Crystal  Symmetry  Case  Theory  off-centre displacement of the La atom at charge +1 [Å]
monoclinic zirconia  P2$_{1}$/c  lanthanum substitutional on zirconium  HSE06 hybrid DFT  0.15